1. Fe4Ni5 (space group I4/mmm, tetragonal), (100) slab, 15.0 Å thick layer: HSE06 (remark: doubtful) electron spin polarization in an energy window around E_F 6.58 %
2. RuO2 (space group P42/mnm), P substituting for Ru, 25% P: r²SCAN near-Fermi-level density of states (DOS, window half-width ≈ 0.4 eV) 0.320 states/eV per atom
3. Bi2S3O12 (space group C2/c, monoclinic), substitutional Nb on the S site (site 1 of 2), 1 in every 6 substituted: r²SCAN mean distance between the dopant and its 4 nearest neighbours 1.838 Å, relative variation of the volume per atom 14.64 %
4. TlCrVI6 (space group P312, trigonal), (11-20) slab, 3.5 Å thick layer: LDA largest atomic spin magnetic moment 3.724 μB